{"formula": "ZrSiO4", "sg": "I41/amd", "case": "(100) surface, on: cation", "xc": "DFT (r2SCAN)", "ΔE_ads(H2O) at a metal/metalloid cation site [eV]": -1.04, "ΔE_ads(NH3) at a metal/metalloid cation site [eV]": -1.20, "E_ads(H2O) − E_ads(NH3) on a metal or metalloid ion [eV]": 0.16}
{"formula": "CuTcO4", "sg": "Cmcm", "case": "(1 1 2) face", "xc": "DFT (r2SCAN)", "ΔE_ads(H2O) at a metal/metalloid cation site [eV]": -0.64, "ΔE_ads(NH3) at a metal/metalloid cation site [eV]": -1.09, "E_ads(H2O) − E_ads(NH3) on a metal or metalloid ion [eV]": 0.45}
{"formula": "rutile titanium(IV) oxide", "case": "(1 0 0) face, on: cation", "xc": "r2SCAN+U", "ΔE_ads(H2O) at a metal/metalloid cation site [eV]": -1.21, "ΔE_ads(NH3) at a metal/metalloid cation site [eV]": -1.33, "E_ads(H2O) − E_ads(NH3) on a metal or metalloid ion [eV]": 0.12}
{"formula": "CaGeB2O6", "sg": "C2/c", "case": "(0 0 1) face", "xc": "DFT (r2SCAN)", "remark": "with the H2O split", "ΔE_ads(H2O) at a metal/metalloid cation site [eV]": -1.56}
{"formula": "zircon-type hafnium(IV) silicate", "case": "(1 0 0) face, on: cation", "xc": "DFT (r2SCAN)", "ΔE_ads(H2O) at a metal/metalloid cation site [eV]": -1.11, "ΔE_ads(NH3) at a metal/metalloid cation site [eV]": -1.28, "E_ads(H2O) − E_ads(NH3) on a metal or metalloid ion [eV]": 0.17}
{"formula": "Sr3Cu2Mo4O16", "sg": "P1", "case": "(001) surface", "xc": "r2SCAN+U", "ΔE_ads(H2O) at a metal/metalloid cation site [eV]": -0.95, "ΔE_ads(CO) at a metal/metalloid cation site [eV]": -1.24, "E_ads(CO) − E_ads(H2O) on a metal or metalloid ion [eV]": -0.29}
{"formula": "MnHf(BO3)2", "sg": "R-3", "case": "(10-14) face, on: cation", "xc": "r2SCAN+U", "remark": "with the H2O split", "ΔE_ads(H2O) at a metal/metalloid cation site [eV]": -1.65, "E_ads(H2O) − E_ads(NH3) on a metal or metalloid ion [eV]": -0.01}
{"formula": "HgTiTeO6", "sg": "P312", "case": "(0001) face, on: cation", "xc": "DFT (r2SCAN)", "ΔE_ads(H2O) at a metal/metalloid cation site [eV]": -1.07, "ΔE_ads(NH3) at a metal/metalloid cation site [eV]": -1.60, "E_ads(H2O) − E_ads(NH3) on a metal or metalloid ion [eV]": 0.53}
{"formula": "hafnium titanate", "sg": "P21/c", "case": "(2 1 -1) face", "xc": "DFT (r2SCAN)", "remark": "with the H2O split", "ΔE_ads(H2O) at a metal/metalloid cation site [eV]": -1.34, "E_ads(H2O) − E_ads(NH3) on a metal or metalloid ion [eV]": -0.06}
{"formula": "Ca3V17O20", "sg": "R-3m", "case": "(01-15) face", "xc": "r2SCAN+U", "remark": "with the H2O split", "ΔE_ads(H2O) at a metal/metalloid cation site [eV]": -0.96, "E_ads(CO) − E_ads(H2O) on a metal or metalloid ion [eV]": -0.32}
{"formula": "Co2O3", "sg": "R-3c", "case": "(0001) surface, on: cation", "xc": "r2SCAN+U", "remark": "with the H2O split", "ΔE_ads(H2O) at a metal/metalloid cation site [eV]": -0.82, "E_ads(H2O) − E_ads(NH3) on a metal or metalloid ion [eV]": 0.14}
{"formula": "Ag2HfTeO6", "sg": "P-31c", "case": "(0001) face, on: cation", "xc": "DFT (r2SCAN)", "ΔE_ads(H2O) at a metal/metalloid cation site [eV]": -0.60, "ΔE_ads(NH3) at a metal/metalloid cation site [eV]": -0.83, "E_ads(H2O) − E_ads(NH3) on a metal or metalloid ion [eV]": 0.24}
{"formula": "GdMo5O8", "sg": "P21/c", "case": "(0 1 1) face", "xc": "r2SCAN+U", "remark": "with the H2O split", "ΔE_ads(H2O) at a metal/metalloid cation site [eV]": -2.12, "E_ads(CO) − E_ads(H2O) on a metal or metalloid ion [eV]": 1.10}
{"formula": "KMoO(PO4)Cl", "sg": "P4/nmm", "case": "(0 0 1) face", "xc": "r2SCAN+U", "ΔE_ads(H2O) at a metal/metalloid cation site [eV]": -0.70, "ΔE_ads(NH3) at a metal/metalloid cation site [eV]": -0.59, "E_ads(H2O) − E_ads(NH3) on a metal or metalloid ion [eV]": -0.11}
{"formula": "PtTi15O32", "sg": "I-4m2", "case": "(1 0 0) face, on: cation", "xc": "r2SCAN+U", "ΔE_ads(H2O) at a metal/metalloid cation site [eV]": -1.26, "ΔE_ads(NH3) at a metal/metalloid cation site [eV]": -2.13, "E_ads(H2O) − E_ads(NH3) on a metal or metalloid ion [eV]": 0.87}
{"formula": "CdMnTeO6", "sg": "P312", "case": "(0001) face, on: cation", "xc": "r2SCAN+U", "ΔE_ads(H2O) at a metal/metalloid cation site [eV]": -1.17, "ΔE_ads(NH3) at a metal/metalloid cation site [eV]": -1.43, "E_ads(H2O) − E_ads(NH3) on a metal or metalloid ion [eV]": 0.26}
{"formula": "Ce4PtO9", "sg": "Fmmm", "case": "(133) surface", "xc": "DFT (r2SCAN)", "remark": "with the H2O split", "ΔE_ads(H2O) at a metal/metalloid cation site [eV]": -1.90, "E_ads(H2O) − E_ads(NH3) on a metal or metalloid ion [eV]": 0.43}
{"formula": "wolframite-type scandium orthotantalate", "case": "(0 1 0) face, on: cation", "xc": "DFT (r2SCAN)", "ΔE_ads(H2O) at a metal/metalloid cation site [eV]": -1.11, "ΔE_ads(NH3) at a metal/metalloid cation site [eV]": -1.12, "E_ads(H2O) − E_ads(NH3) on a metal or metalloid ion [eV]": 0.01}
{"formula": "WO3", "sg": "R3", "case": "(11-20) surface, on: cation", "xc": "r2SCAN+U", "ΔE_ads(H2O) at a metal/metalloid cation site [eV]": -1.60, "ΔE_ads(NH3) at a metal/metalloid cation site [eV]": -2.09, "E_ads(H2O) − E_ads(NH3) on a metal or metalloid ion [eV]": 0.48}
{"formula": "N-Nb2O5", "sg": "C2/m", "case": "(001) surface", "xc": "DFT (r2SCAN)", "ΔE_ads(H2O) at a metal/metalloid cation site [eV]": -0.65, "ΔE_ads(NH3) at a metal/metalloid cation site [eV]": -0.86, "E_ads(H2O) − E_ads(NH3) on a metal or metalloid ion [eV]": 0.21}
{"formula": "ZrV(BO3)2", "sg": "R-3", "case": "(10-14) face, on: cation", "xc": "DFT (r2SCAN)", "remark": "with the H2O split", "ΔE_ads(H2O) at a metal/metalloid cation site [eV]": -1.54}
{"formula": "TiV19O20", "sg": "P-1", "case": "(1 3 2) face, on: cation, u: Ti 4", "xc": "r2SCAN+U with 4 eV on Ti", "ΔE_ads(H2O) at a metal/metalloid cation site [eV]": -0.74}
{"formula": "MoSi2O6", "sg": "C2/c", "case": "(1 1 0) face", "xc": "r2SCAN+U", "ΔE_ads(H2O) at a metal/metalloid cation site [eV]": -1.36, "ΔE_ads(NH3) at a metal/metalloid cation site [eV]": -1.37, "E_ads(H2O) − E_ads(NH3) on a metal or metalloid ion [eV]": 0.01}
{"formula": "Ga3RhO6", "sg": "R-3", "case": "(0001) surface", "xc": "DFT (r2SCAN)", "remark": "with the H2O split", "ΔE_ads(H2O) at a metal/metalloid cation site [eV]": -1.01, "E_ads(H2O) − E_ads(NH3) on a metal or metalloid ion [eV]": -0.06}
{"formula": "Ca4Ge3Si(BO3)8", "sg": "P-1", "case": "(2 1 -4) face, on: cation", "xc": "DFT (r2SCAN)", "ΔE_ads(H2O) at a metal/metalloid cation site [eV]": -1.01, "ΔE_ads(NH3) at a metal/metalloid cation site [eV]": -1.29, "E_ads(H2O) − E_ads(NH3) on a metal or metalloid ion [eV]": 0.27}
{"formula": "B-divanadium pentoxide", "sg": "C2/c", "case": "(1 1 1) face, on: cation", "xc": "r2SCAN+U", "ΔE_ads(H2O) at a metal/metalloid cation site [eV]": -0.85, "ΔE_ads(NH3) at a metal/metalloid cation site [eV]": -1.04, "E_ads(H2O) − E_ads(NH3) on a metal or metalloid ion [eV]": 0.19}
{"formula": "KLi8CuCo5Si5O20", "sg": "Pc", "case": "(010) surface", "xc": "r2SCAN+U", "ΔE_ads(H2O) at a metal/metalloid cation site [eV]": -0.94, "ΔE_ads(CO) at a metal/metalloid cation site [eV]": -0.26, "E_ads(CO) − E_ads(H2O) on a metal or metalloid ion [eV]": 0.69}
{"formula": "Cu2NiTiO4", "sg": "P2/c", "case": "(001) surface, on: cation", "xc": "r2SCAN+U", "ΔE_ads(H2O) at a metal/metalloid cation site [eV]": -0.89, "ΔE_ads(NH3) at a metal/metalloid cation site [eV]": -0.99, "E_ads(H2O) − E_ads(NH3) on a metal or metalloid ion [eV]": 0.10}
{"formula": "Li2GaTi2IrO8", "sg": "P212121", "case": "(0 1 0) face, on: cation", "xc": "r2SCAN+U", "ΔE_ads(H2O) at a metal/metalloid cation site [eV]": -1.32, "ΔE_ads(NH3) at a metal/metalloid cation site [eV]": -1.91, "E_ads(H2O) − E_ads(NH3) on a metal or metalloid ion [eV]": 0.59}
{"formula": "Cu2NiO4", "sg": "C2/c", "case": "(0 1 0) face", "xc": "r2SCAN+U", "ΔE_ads(H2O) at a metal/metalloid cation site [eV]": -0.45, "ΔE_ads(NH3) at a metal/metalloid cation site [eV]": -0.63, "E_ads(H2O) − E_ads(NH3) on a metal or metalloid ion [eV]": 0.18}
{"formula": "Hg2GeO4", "sg": "Fddd", "case": "(0 1 0) face, on: cation", "xc": "DFT (r2SCAN)", "remark": "with the H2O split", "ΔE_ads(H2O) at a metal/metalloid cation site [eV]": -1.04}
{"formula": "PtTi5O12", "sg": "P2/c", "case": "(110) surface, on: cation", "xc": "r2SCAN+U", "ΔE_ads(H2O) at a metal/metalloid cation site [eV]": -2.03, "ΔE_ads(NH3) at a metal/metalloid cation site [eV]": -2.70, "E_ads(H2O) − E_ads(NH3) on a metal or metalloid ion [eV]": 0.67}